Computed values

Task: estimate the WC result for MgCdZnO3 (P3m1) (-1.5% uniaxial strain along [1-100]).
Answer: direction-averaged hole mass mh (harmonic mean) 1.084 m_0

Q: What does LDA give for ScGaN2 (P-4m2) (remark: without LO-TO splitting)?
A: The highest phonon wavenumber at q = 0 (without LO–TO splitting) is 656 cm-1.

Task: estimate the WC result for rhombohedral TiTaC₂ (R3̄m) (+2% uniaxial deformation along [0001], cell otherwise fixed).
Answer: density of states within about 0.2 eV of the Fermi energy 0.303 states/eV per atom and average Fermi velocity 6.728 10⁵ m/s

Q: What does PBE0@PBE give for monoclinic ZnSnO₃ (C2/m) (pressure: 3 GPa)?
A: The calculated energy band gap is 3.18 eV.
Experiment gives ZnSnO3 (phase not stated) a band gap of 3.5 eV (1e+20 carriers per cm³).

Q: What does revPBE+D3(BJ) give for NaP2BiSe6 (P21) (+1% biaxial strain in the (001) plane, other dimensions held)?
A: The direction-averaged hole mass mh (harmonic mean) is 1.339 m_0.

Task: estimate the PBE+U result for tetragonal BaEu₄Cl₁₀ (I4/mmm).
Answer: atomic volume 29.8 Å^3/atom

Task: estimate the HSE06 result for tetragonal AlBN₂ (P4̄m2) (+2% biaxial strain in (110), no Poisson relaxation).
Answer: calculated direct band gap 4.378 eV

Task: estimate the PBE+D3(BJ) result for monoclinic ZrMoS₄ (Cm).
Answer: enthalpy of formation -1.15 eV atom⁻¹

Task: estimate the PBEsol result for orthorhombic SrYCo₄C₄ (F222) (-3% biaxial strain in (001), no Poisson relaxation).
Answer: density of states within about 0.2 eV of the Fermi energy 0.648 states/eV per atom, strain-induced change in total energy 31.00 meV per atom and ⟨σ∥⟩ (tension positive) -15.79 GPa

Q: What does PET-OMAD-S (machine-learned potential) give for Ba3La2Bi3 (P-4m2)?
A: The enthalpy of formation is -0.61 eV atom⁻¹.

Task: estimate the SevenNet-l3i5+D3(BJ) (machine-learned potential) result for rhombohedral InGaAl₂O₆ (R3) (remark: without LO-TO splitting).
Answer: highest phonon wavenumber at q = 0 (without LO–TO splitting) 690 cm-1

Task: estimate the PBEsol result for rhombohedral AgTaO₃ (R3̄c) (uniaxial strain ε = +1.5% along [11̄00]).
Answer: lattice constant a 5.535 Å, unit-cell parameter c 13.73 Å, density 9.300 g/cm^3, average nearest-neighbor distance 2.067 Å, distance from silver to the closest atom in its first coordination shell 2.366 Å and distance from Ag to its farthest first-shell neighbor 2.391 Å
When unstrained AgTaO3 (perovskite type) is measured, the density is 9.244 g/cm³ (X-ray cell volume).

Q: What does PW91 give for trigonal GeSi₂ (P3m1)?
A: The atomic volume is 21.9 Å^3/atom.

Task: estimate the LAK result for a sheet of Sn2ZrPtS4Se4 (+3% uniaxial strain in its plane, at right angles to a shortest lattice vector).
Answer: calculated direct band gap 1.005 eV

Task: estimate the MACE-MPA-0 (machine-learned potential) result for cubic Sc₃BBi (Pm3̄m).
Answer: longitudinal sound velocity vl (polycrystalline) 4.791 km/s, vt (polycrystal) 2.951 km/s and elastic-constant Debye temperature TD 354.3 K

Q: What does MACE-MPA-0 (machine-learned potential) give for hexagonal CoAg (P6̄m2)?
A: The bulk modulus K is 135 GPa.

Q: What does PBEsol give for monoclinic AgInCuSn (Pm)?
A: The atomic volume is 19.5 Å^3/atom.

Q: What does AM05 give for monoclinic Mg₂CdZnO₄ (Pm)?
A: The enthalpy of formation is -2.00 eV atom⁻¹.

Task: estimate the SCAN result for CsCl-type TiCo.
Answer: atomic volume 13.3 Å^3/atom

Task: estimate the PET-OMat-S (machine-learned potential) result for hexagonal Hf₂Zr₃In (P6̄m2).
Answer: elastic constant C44 40.46 GPa

Task: estimate the PBEsol result for hexagonal Ti₂PbC (P6₃/mmc) (+1.5% biaxial strain in (0001), no Poisson relaxation).
Answer: calculated energy band gap 0.00 eV

Task: estimate the PBEsol result for a 2D sheet of GaSbTe₃.
Answer: enthalpy of formation -0.10 eV atom⁻¹

Task: estimate the PBE result for orthorhombic TiSiO₄ (Cmmm).
Answer: direction-averaged hole mass mh (harmonic mean) 1.786 m_0

Task: estimate the RPBE result for MgZnTe2 (P3m1) (+3% biaxial strain in the (11-20) plane).
Answer: atomic volume 34.4 Å^3/atom

Task: estimate the r²SCAN result for cubic K₃Bi (Fm3̄m) (pressure: 2 GPa).
Answer: electron band mass 0.13 m_0

Q: What does r2SCAN+rVV10 give for cubic AuNi₂Sn (Fm3̄m)?
A: The atomic volume is 14.3 Å^3/atom.

Task: estimate the HSE06 result for monoclinic InSe (C2/m).
Answer: calculated energy band gap 1.15 eV
Experiment gives InSe (phase not stated) a band gap of 1.2 eV (approximate).

Q: What does r²SCAN give for tetragonal SnBi (I4̄m2) (biaxial ε∥ = +3.6%, (100) plane)?
A: The min. optical phonon freq. at Γ (imag. as negative) is 39.96 cm-1.

Q: What does PBE give for scheelite-type SrMoO4 (I41/a) (+4.5% shear strain between [001] and [110])?
A: The strain-induced change in total energy is 2.913 meV per atom and the stress in shear is 1.361 GPa.

Task: estimate the PBEsol result for rhombohedral InFe₃O₆ (R3) (biaxial ε∥ = +2%, (0001) plane) (remark: doubtful).
Answer: strain-induced change in total energy 8.137 meV per atom

Task: estimate the TPSS result for cubic SrRu₂HfO₆ (Fm3̄m).
Answer: density of states within about 0.2 eV of the Fermi energy 0.642 states/eV per atom, spin polarization near the Fermi level -70.45 % and largest single-site spin moment (m_max) 0.653 μ_B

Task: estimate the PBEsol result for In3BP4 (P-43m) (at 2 GPa).
Answer: atomic volume 20.7 Å^3/atom